Q: What does PBE0-D3(BJ) give for the gas-phase reaction InEt3 + NH3 → InEt2(NH2) + C2H6?
A: The absolute wavenumber of the transition state's imaginary normal mode is 1524 1/cm, the r‡(N···H), breaking is 1.317 Å, the r‡(In···C), breaking is 2.495 Å, the transition-state C-H bond length (bond being formed) is 1.432 Å and the transition-state In-N bond length (bond being formed) is 2.221 Å.

Task: estimate the PBEsol on r2SCAN geometries result for Sc substituting for Ru at the I1 intrinsic stacking fault on (0001) in Ru (P63/mmc) (remark: not checked against measurements; the reference site may not be converged).
Answer: segregation energy at the site closest to the fault plane (negative = bound) -0.361 eV

Q: What does HSE06 on r2SCAN geometries give for a Zn atom (bonded to 4 O at 1.88 to 2.19 Å) in a-In–Ga–Zn–O with cation ratio In:Ga:Zn = 1:1:4 (defect-free, melt-quenched sample 4) (remark: such values missed their lab check; a learned potential made the glass)?
A: The C_Q (e²qQ/h) of ⁶⁷Zn is -33.1 MHz.

Q: What does r2SCAN-D4/SMD//B3LYP-D4 give for Ge–Ge bond cleavage in GeH2(GeH3)-GeH3 (Ge cluster model) by H2O, assisted by HF, in aqueous solution (1 M etchant, +3 explicit H2O, direct reaction, no adduct formed) (remark: this method missed its lab check; ωB97M-V's barriers for Ge and SiGe are far above those from measured etch rates)?
A: The overall free-energy barrier ΔG‡ (25 °C, largest climb from the reactants or any earlier minimum) is 164.6 kJ/mol and the base-10 logarithm of the per-bond Eyring rate in s⁻¹ at 25 °C and an etchant concentration of 1 mol L⁻¹ is -16.1.